Computed values

V2Mo2Ge3Si5 (Amm2, No. 38); revTPSS; density of states N(E) averaged over approximately EF ± 0.4 eV: 0.354 states/eV per atom
TaSi7C4Ge4 (P3m1, No. 156); r²SCAN; density of states N(E) averaged over approximately EF ± 0.4 eV: 0.261 states/eV per atom
WSn3S8 (R-3m), -1.6% biaxial strain in the (0001) plane; GGA-PBE; density of states N(E) averaged over approximately EF ± 0.4 eV: 0.392 states/eV per atom
Hf6AlC7 (R-3m); GGA-PBEsol (remark: doubtful); density of states N(E) averaged over approximately EF ± 0.4 eV: 0.285 states/eV per atom
Ta6PtAl (P-4m2, No. 115), in the Mo6PtAl lattice; vdW-DF-C09; density of states N(E) averaged over approximately EF ± 0.4 eV: 0.788 states/eV per atom
Be2NiZnAl2 (Pm, No. 6), at a pressure of 4 GPa; GGA-PBE; density of states N(E) averaged over approximately EF ± 0.4 eV: 0.317 states/eV per atom
Ga2NAs (Cm, No. 8), (001) plane strained biaxially by -1%; vdW-DF-cx; density of states N(E) averaged over approximately EF ± 0.4 eV: 0.091 states/eV per atom; elastic strain energy: 1.865 meV/atom; avg. in-plane stress (+ = tension): -1.646 GPa
Ba3TaTi2O9 (P4/mmm), at 3 GPa; GGA-PBE; density of states N(E) averaged over approximately EF ± 0.4 eV: 0.188 states/eV per atom
TaMo3S5Se3 (Pm, No. 6); optB88-vdW; density of states N(E) averaged over approximately EF ± 0.4 eV: 0.227 states/eV per atom
CuSe (Cmcm); GGA-PBEsol; density of states N(E) averaged over approximately EF ± 0.4 eV: 0.352 states/eV per atom
Pt2Hg2O7 (Fd-3m, No. 227), in the Ru2Hg2O7 lattice; GGA-PBEsol (remark: doubtful: the average over energy may be far from the value at the Fermi level itself, and can even change the other way); density of states N(E) averaged over approximately EF ± 0.4 eV: 0.492 states/eV per atom
VNb3S4Se4 (P-3m1, No. 164), (0001) plane strained biaxially by -1%; PBE+D3(BJ); density of states N(E) averaged over approximately EF ± 0.4 eV: 0.530 states/eV per atom; DOS spin polarization near EF: 1.40 %; elastic strain energy: 2.275 meV/atom; avg. in-plane stress (+ = tension): -1.817 GPa